ScAlN2 (P3m1) by PBE (remark: without LO-TO splitting) => highest phonon wavenumber at q = 0 (without LO–TO splitting) 657 cm-1
ScInN2 (R-3m), (10-10)-plane biaxial strain: -1% by PBEsol (remark: without LO-TO splitting) => highest phonon wavenumber at q = 0 (without LO–TO splitting) 589 cm-1
LiCaInF6 (P-31c) by PET-MAD-S 1.6 (machine-learned potential) (remark: without LO-TO splitting) => highest phonon wavenumber at q = 0 (without LO–TO splitting) 529 cm-1
CdZn3Se4 (P3m1) by PBE (remark: without LO-TO splitting) => highest phonon wavenumber at q = 0 (without LO–TO splitting) 223 cm-1
Al3NPAs (P3m1), (0001)-plane biaxial strain: -1% by r2SCAN (remark: without LO-TO splitting) => highest phonon wavenumber at q = 0 (without LO–TO splitting) 693 cm-1
TaRhCo2 (P4/mmm), +0.75% biaxial strain in the (100) plane by PBE (remark: without LO-TO splitting) => highest phonon wavenumber at q = 0 (without LO–TO splitting) 241 cm-1
LaAg2 (P6/mmm) by AM05 (remark: without LO-TO splitting) => highest phonon wavenumber at q = 0 (without LO–TO splitting) 150 cm-1
MoS2, sheet, -1.6% uniaxial strain in its plane, at right angles to a shortest lattice vector by LDA (remark: without LO-TO splitting) => highest phonon wavenumber at q = 0 (without LO–TO splitting) 479 cm-1